When hexagonal CaGa$_{2}$GeTe (#186) is calculated with PET-MAD-S 1.6 (machine-learned potential) (remark: without LO-TO splitting), the highest zone-center phonon frequency is 240 cm⁻¹.
We ran PET-MAD-S 1.6+D3(BJ) (machine-learned potential) on Mo3S4Se2 (Cm) (remark: without LO-TO splitting) and found that its highest zone-center phonon frequency is 424 cm⁻¹.